DFT results

oxygen on the (110) face of tungsten after a 1-langmuir dose of O₂ at 350 K was studied in PET-MAD (a learned potential), where its ΔE_ads for the last O atoms to adsorb equals -4.90 eV and its mean Ead of atomic oxygen equals -4.86 eV. Within HSE06 (our DFT code), oxygen chemisorbed on a one-atom-thick technetium overlayer on the (111) face of platinum at +2 percent strain is found to have an O adatom adsorption energy (1/4 ML) of -4.10 eV, an oxygen adsorption energy for the coverage step from 1/4 to 1/2 ML of -3.35 eV, an E_ads(O) from 1/2 to 1 ML of -2.91 eV and a change in surface work function upon adsorption of 1/4 ML of -0.31 eV. Within PET-MAD (a learned potential), Ge hopping along Ge(for Si⁰)-C(for Si¹⁺)-NH(for O) at a Si(110)/SiO2 interface, model A (entry 46: Si-Si 2.36 Å, Si-O-Si 146°) at +1.4% strain is found to have a reaction energy of the hop of -1.15 eV and an activation barrier Ea for the diffusion jump of 1.02 eV. Within PET-MAD (a learned potential), a Σ3(111) grain boundary in Cu with its tight atom taken out is found to have an average segregation energy per defect of -1.18 eV and an excess volume Vex of 0.00315 Å. O hopping along Si²⁺-O-Si²⁺ at a Si(001)/SiO2 interface, model A (across 10: Si-O-Si 139°) was studied in PET-MAD (a learned potential), where its E_form vs. the atom in crystalline Si equals 4.30 eV and its activation barrier Ea for the diffusion jump equals 0.463 eV. Within PET-MAD (a learned potential), a Σ = 3 (112) boundary in copper with sulfur occupying interstice 1 (2-fold cell) is found to have an average segregation energy per defect of -0.262 eV, a GB energy of 0.521 J m-2 and an excess volume Vex of 0.731 Å. Within PET-MAD (a learned potential), the O diffusion path Pb(on Si0)-Si2+-CH₂(on O) (SiO₂/Si(111) interface, model C, entry #45, Si-Si = 2.42 Å, Si-O-Si = 139 deg) is found to have a reaction energy of the hop of 1.19 eV and an activation barrier Ea for the diffusion jump of 3.23 eV. wide model 2 of the a-Ti₀.₅₀(Si,Ge)0.50/Si₀.₅Ge₀.₅ interface with Sn_Ge in plane 5 (site 8, first shell of 1 Ge and 3 Si) was studied in DFT (r2SCAN), where its volume increase due to the dopant equals 6.20 Å³, its residual energy after dopant removal equals 0.0015 eV and its absolute value of the volume change that persists after the dopant is removed equals 0.085 Å³. a (314̄0) grain boundary in ruthenium with sulfur occupying interstice 1 and replacing the host atom at the compressed site was studied in PET-MAD (a learned potential), where its average segregation energy per defect equals -1.03 eV, its GB energy equals 0.76 J m-2 and its excess volume Vex equals 0.745 Å. adsorbed oxygen on a single-layer Tc skin on Au(111) was studied in the mean of r2SCAN and BEEF-vdW (remark: may be unconverged), where its change in surface work function upon adsorption of 1/4 ML equals -0.28 eV. Within LDA (SIESTA, unrelaxed, basis: double-ζ polarised, mesh ang: 28, transmission mesh ang: 130), the Ru (101̄1) grain boundary is found to have a specific resistance of 0.2805 fΩ m². substitutional As on Si site 11 (4 Ti and 4 Si neighbors) in the film of the amorphous Ti₀.₅₀Si₀.₅₀/Si contact (sample 11) was studied in PET-MAD (a learned potential, unrelaxed), where its dopant segregation energy referenced to the bulk equals 0.411 eV. the Co Σ11(113) grain boundary was studied in PET-MAD (a learned potential), where its GB energy equals 0.581 J m-2 and its excess volume Vex equals 0.140 Å. Within r2SCAN (VASP, relaxed), sample 9 of Si₀.₅Ge₀.₅ contacted by amorphous Ti₀.₅₀(Si,Ge)0.50 with the Si atom at site 2 of plane 3 (adjacent to 2 Ge and 2 Si) replaced by P is found to have a dopant segregation energy referenced to the bulk of -0.161 eV, an electron Schottky barrier shift ΔφBn of -0.405 eV and a volume increase due to the dopant of 4.84 Å³. Within the mean of r2SCAN and BEEF-vdW, oxygen on Sc(0001) at +1.4% strain is found to have an O adatom adsorption energy (1/4 ML) of -6.56 eV, an oxygen adsorption energy for the coverage step from 1/4 to 1/2 ML of -6.49 eV, an E_ads(O) from 1/2 to 1 ML of -6.42 eV, a change in surface work function upon adsorption of 1/4 ML of 0.05 eV and an energy of surface–subsurface layer interchange in the presence of chemisorbed O of 0.00 eV/atom. the Ge hop across Si-O-Si unit no. 21 (130°), along Si(IV)-N-Si(IV) formed by N-for-O substitution, in SiO₂ glass (model G) was studied in r2SCAN (VASP, relaxed), where its E_form vs. the atom in crystalline Si equals 2.60 eV and its activation barrier Ea for the diffusion jump equals 0.204 eV. Within PET-MAD (a learned potential), O on the Re(0001)-supported Ru monolayer with an interlayer of Ir (slab strained by -1%) is found to have an O adatom adsorption energy (1/4 ML) of -3.85 eV, an oxygen adsorption energy for the coverage step from 1/4 to 1/2 ML of -3.56 eV, an E_ads(O) from 1/2 to 1 ML of -2.57 eV and an O–surface stretching frequency at 1/4 ML of 519 cm-1. Ge diffusion step via Si⁰–Si³⁺–O at the SiO₂/Si(110) interface (model D, entry 28, d(Si–Si) = 2.34 Å, ∠Si–O–Si = 139°) was studied in PET-MAD (a learned potential), where its E_form vs. the atom in crystalline Si equals 3.57 eV and its reaction energy of the hop equals 1.58 eV. Si hopping along O-Si⁴⁺-O in amorphous SiO2 with an oxygen vacancy (around 13: Si-O-Si 120° and 151°) was studied in hybrid DFT (HSE06), where its E_form vs. the atom in crystalline Si equals 4.50 eV, its reaction energy of the hop equals -0.0375 eV and its activation barrier Ea for the diffusion jump equals 1.44 eV. Within DFT (r2SCAN), the iridium Σ19(331) boundary with Si incorporated interstitially at position no. 1 is found to have an average segregation energy per defect of -1.24 eV, a GB energy of 0.19 J m-2, an excess volume Vex of 0.828 Å and a specific resistance of 0.7391 fΩ m². B substituting for Si in plane 2 (site 1, 4 Si neighbors) at the a-Ti₀.₅₀Si₀.₅₀/Si interface, sample 14 was studied in a tunnelling model on r2SCAN (VASP, relaxed), where its log₁₀(ρc in Ω·cm²) equals -8.95. Within BEEF-vdW (VASP, free layers: 2, k points: 12, layers: 4, spin orbit: False), adsorbed oxygen on a single-layer Al skin on Re(0001) is found to have an O adatom adsorption energy (1/4 ML) of -4.38 eV, an oxygen adsorption energy for the coverage step from 1/4 to 1/2 ML of -4.04 eV, an E_ads(O) from 1/2 to 1 ML of -4.55 eV, a change in surface work function upon adsorption of 1/4 ML of 0.57 eV and an O–surface stretching frequency at 1/4 ML of 463 cm-1. an oxygen adlayer on an Al(111) slab at -0.5% strain with the second metal layer replaced by Ag was studied in PET-MAD (a learned potential), where its O adatom adsorption energy (1/4 ML) equals -5.33 eV, its oxygen adsorption energy for the coverage step from 1/4 to 1/2 ML equals -5.75 eV, its E_ads(O) from 1/2 to 1 ML equals -6.37 eV and its O–surface stretching frequency at 1/4 ML equals 409 cm-1. Within r2SCAN (VASP, relaxed), S for Si in plane 1 (site 1, with 4 Si as neighbours) at a contact of amorphous Ti0.33Si0.67 on Si, sample 4 is found to have a dopant segregation energy referenced to the bulk of -2.18 eV, an electron Schottky barrier shift ΔφBn of -0.427 eV and a volume increase due to the dopant of -7.06 Å³.